r²SCAN predicts that rankinite (tricalcium disilicate) has a distance to the next valence band of 0.01 eV.